DFT results

## single Mo interstitial in borosilicate glass containing four B per 15 Si atoms, charge state q = 0, lowest-energy site per supercell, averaged over supercells
r2SCAN+rVV10 on r2SCAN geometries results
remark: not checked against measurements; the glass is a bond-switching model
solution energy (against bulk Mo): 4.99 eV
solution energy (against a free Mo atom): -0.99 eV

## interstitial Al in amorphous CaMgSi2O6, charge state q = 0, lowest-energy site per supercell, averaged over supercells
r2SCAN+rVV10 on r2SCAN geometries results
remark: not checked against measurements; a learned potential made the glass; charge or spin leaves the guest in some cells
solution energy (against bulk Al): 0.47 eV
solution energy (against a free Al atom): -3.27 eV

## NTi2 (No. 136), carbon at an interstitial site (C_i), most stable site, C taken from diamond
RPBE on rescaled r2SCAN geometries results
remark: not checked against measurements; the lowest interstitial has a host atom off its site, which may take a high barrier to reach; in the undisturbed crystal it would dissolve less, bind to vacancies much more strongly and perhaps move faster
solution energy (without zero-point energy): -0.41 eV

## AlIr (No. 221), O trapped at a vacancy of Al, O with 4 Al and 1 Ir neighbors, one Ir leaving its site to form the antisite Ir_Al, incl. vacancy formation, μ_O from H2O consumed and H2 released, μ_Al from pure Al
PBEsol on rescaled r2SCAN geometries results
remark: not checked against measurements; the real crystal is probably full of vacancies, unlike this ideal one
solution energy (without zero-point energy): 4.29 eV
solution energy (with zero-point energy from r2SCAN): 4.06 eV

## hydrogenated amorphous silicon, with 10% H (modelled as H12Si108), one HF molecule, at one cell's lowest site, centred 2.31 Å from the nearest atom of the undisturbed glass, closest contact H to H 1.51 Å
r2SCAN on r2SCAN+rVV10 geometries results
remark: not checked against measurements; a learned potential made the glass; for the intact gas, which may also react with the glass
solution energy (from the free gas, negative if bound): -0.23 eV

## amorphous hydrogenated silicon carbonitride (a-SiCN:H) containing 21 at.% hydrogen (Si46N32C26H28 model), one He atom, guest in the most stable position of one cell, its centre 2.37 Å from the nearest atom of the empty glass, nearest guest–host pair He–H at 2.39 Å
PBE0-D3(BJ) on r2SCAN+rVV10 geometries results
remark: not checked against measurements; the glass is a bond-switching model
solution energy (from the free gas, negative if bound): -0.02 eV

## Si3Ti5 (No. 193), aluminum dopant on a titanium site (Al_Ti), most favorable crystallographically distinct site, rich conditions limited only by the pure elements or spontaneous vacancies, no other intermetallics or compounds included
DFT (r2SCAN) results
remark: not checked against measurements
solution energy (Ti-rich, Al from bulk Al): 1.23 eV
solution energy (Si-rich, Al from bulk Al): -0.07 eV

## interstitial Ga in amorphous Ta4N5, starting positions at the largest voids, after relaxation, mean over sites
PBEsol on r2SCAN geometries results
remark: not checked against measurements; a learned potential made the glass; the glass settled further at some sites
solution energy (against bulk Ga): 0.87 eV

## amorphous SiO2, one HF molecule, at one cell's lowest site, centred 2.57 Å from the nearest atom of the undisturbed glass, closest contact H to O 1.66 Å
PBE0-D3(BJ) on r2SCAN+rVV10 geometries results
remark: not checked against measurements; a learned potential made the glass
solution energy (from the free gas, negative if bound): -0.40 eV

## extra Tl atom in organosilicate glass (SiCOH) with CH2 as a quarter of its bridges, charge state +1, E_F at midgap, averaged over the lowest-energy site of each cell
r2SCAN+rVV10 on r2SCAN geometries results
remark: not checked against measurements; the glass is a bond-switching model
solution energy (against bulk Tl): 0.53 eV
solution energy (against a free Tl atom): -1.82 eV

## RhSi (No. 62), oxygen at an interstitial site (O_i), preferred site, O chemical potential from O2(g)
PBEsol on rescaled r2SCAN geometries results
remark: not checked against measurements
solution energy (without zero-point energy): 0.27 eV
solution energy (with zero-point energy from r2SCAN): 0.30 eV

## cubic CoSi₂ (Fm3̄m), cobalt-site sodium, element-rich limits at μi = μi(pure element) or where a vacancy formation energy reaches zero, other compounds neglected
DFT (r2SCAN) results
remark: not checked against measurements
solution energy (Co-rich, Na from bulk Na): 4.74 eV
solution energy (Si-rich, Na from bulk Na): 3.51 eV

## a-Ta2O5, one H2 molecule, guest in the most stable position of one cell, its centre 3.15 Å from the nearest atom of the empty glass, nearest guest–host pair H–O at 2.85 Å
r2SCAN on r2SCAN+rVV10 geometries results
remark: not checked against measurements; a learned potential made the glass
solution energy (from the free gas, negative if bound): -0.06 eV

## Si2Ti (No. 70), rhodium dopant on a titanium site (Rh_Ti), rich limits from the elemental reference phases or the onset of spontaneous vacancy formation, neglecting secondary compound phases
optB86b-vdW on r2SCAN geometries results
remark: not checked against measurements
solution energy (Ti-rich, Rh from bulk Rh): 0.64 eV
solution energy (Si-rich, Rh from bulk Rh): -1.01 eV

## OSG network (SiCOH) of composition Si32C16O48H32 whose bridging units are 25% CH2, one HF molecule, guest in the most stable position of one cell, its centre 2.38 Å from the nearest atom of the empty glass, nearest guest–host pair H–O at 1.61 Å
rev-vdW-DF2 on r2SCAN+rVV10 geometries results
remark: not checked against measurements; the glass is a bond-switching model
solution energy (from the free gas, negative if bound): -0.47 eV

## WC (P-6m2), Co on C's site, rich limits set by the pure elements or spontaneous vacancies, ignoring other compounds
optB86b-vdW on r2SCAN geometries results
remark: not checked against measurements
solution energy (W-rich, Co from bulk Co): 5.13 eV
solution energy (C-rich, Co from bulk Co): 5.62 eV

## one additional Li atom in an amorphous SiO2 network carrying one OH group per six Si atoms, charge state +1, E_F at midgap, averaged over the lowest-energy site of each cell
HSE06 on r2SCAN geometries results
remark: not checked against measurements; the glass is a bond-switching model
solution energy (against a free Li atom): -3.97 eV

## non-crystalline SiOCN with 11 atom % H (represented by Si40O40N18C10H14), one H2O molecule, guest in the most stable position of one cell, its centre 1.99 Å from the nearest atom of the empty glass, nearest guest–host pair H–N at 1.83 Å
rev-vdW-DF2 on r2SCAN+rVV10 geometries results
remark: not checked against measurements; the glass is a bond-switching model; for the intact gas, which may also react with the glass
solution energy (from the free gas, negative if bound): -0.70 eV

## low-k organosilicate glass (SiCOH) with a 2:3 CH3:Si ratio (Si27C18O45H54 supercell), one H2O molecule, guest in the most stable position of one cell, its centre 1.96 Å from the nearest atom of the empty glass, nearest guest–host pair H–O at 2.15 Å
r2SCAN on r2SCAN+rVV10 geometries results
remark: not checked against measurements; the glass is a bond-switching model
solution energy (from the free gas, negative if bound): -0.33 eV

## Pt (No. 225), C trapped at a vacancy, C neighboring 5 Pt, incl. vacancy formation, μ_C from CH4 with H2 as product
RPBE on rescaled r2SCAN geometries results
remark: not checked against measurements; run without spin, though r2SCAN would give the crystal moments
solution energy (without zero-point energy): 3.27 eV
solution energy (with zero-point energy from r2SCAN): 2.73 eV

## TiAl3 (I4/mmm), Ta on Al's site, the lowest of the inequivalent sites, rich limits set by the pure elements or spontaneous vacancies, ignoring other compounds
DFT (r2SCAN) results
remark: not checked against measurements
solution energy (Ti-rich, Ta from bulk Ta): 0.08 eV
solution energy (Al-rich, Ta from bulk Ta): 0.66 eV

## a-Si2N2O, one H2O molecule, guest in the most stable position of one cell, its centre 2.37 Å from the nearest atom of the empty glass, nearest guest–host pair H–O at 1.72 Å
PBE0-D3(BJ) on r2SCAN+rVV10 geometries results
remark: not checked against measurements; a learned potential made the glass; for the intact gas, which may also react with the glass
solution energy (from the free gas, negative if bound): -0.68 eV

## extra Cu atom in ordinary-density amorphous SiO2 built by bond switching, charge state +2, E_F at midgap, averaged over the lowest-energy site of each cell
PBEsol on r2SCAN geometries results
remark: not checked against measurements; the glass is a bond-switching model
solution energy (against bulk Cu): 5.03 eV
solution energy (against a free Cu atom): 0.96 eV

## interstitial Mo in amorphous Ta75Si25, starting positions at the largest voids, after relaxation, mean over sites
RPBE on r2SCAN geometries results
remark: not checked against measurements; a learned potential made the glass
solution energy (against bulk Mo): 1.06 eV

## NTa (No. 187), boron at an interstitial site (B_i), most stable site, B takes a site of N and pushes that atom out, B next to 1 N, host N displaced off the lattice sites, B taken from B2H6 with release of H2
DFT (r2SCAN) results
remark: not checked against measurements
solution energy (without zero-point energy): 5.67 eV
solution energy (with zero-point energy): 5.36 eV

## CuAl2 (I4/mcm), Ir on Al's site
RPBE on r2SCAN geometries results
remark: not checked against measurements
solution energy (against bulk Ir and bulk Al): -0.20 eV

## Si2Ta (No. 180), F trapped at a vacancy of Si, F coordination: 1 Si + 1 Ta, incl. E_f(V_Si) vs. elemental Si, F source: HF, H2 released
DFT (r2SCAN) results
remark: not checked against measurements
solution energy (without zero-point energy): 2.92 eV
solution energy (with zero-point energy): 2.86 eV

## TaB2 (P6/mmm), interstitial Co
RPBE on r2SCAN geometries results
remark: not checked against measurements; it pushes an atom of B off its site
solution energy (against bulk Co): 3.79 eV

## Si36O75H6 model of amorphous SiO2 with a 1:6 OH-to-Si ratio, one CO2 molecule, lowest-energy interstitial site of one cell, centre 3.02 Å from the nearest pristine host atom, shortest nonbonded contact O···O 2.83 Å
r2SCAN on r2SCAN+rVV10 geometries results
remark: not checked against measurements; the glass is a bond-switching model
solution energy (from the free gas, negative if bound): -0.06 eV

## NiSi (Pnma), Pd on Si's site, rich limits set by the pure elements or spontaneous vacancies, ignoring other compounds
PBEsol on r2SCAN geometries results
remark: not checked against measurements; may not be converged with the cell's size
solution energy (Ni-rich, Pd from bulk Pd): 0.23 eV
solution energy (Si-rich, Pd from bulk Pd): 1.41 eV

## amorphous Al2SiO5, one H2 molecule, at one cell's lowest site, centred 2.37 Å from the nearest atom of the undisturbed glass, closest contact H to O 2.27 Å
rev-vdW-DF2 on r2SCAN+rVV10 geometries results
remark: not checked against measurements; a learned potential made the glass
solution energy (from the free gas, negative if bound): -0.17 eV

## CW2 (No. 162), cobalt at an interstitial site (Co_i)
optB86b-vdW on r2SCAN geometries results
remark: not checked against measurements
solution energy (against bulk Co): 2.32 eV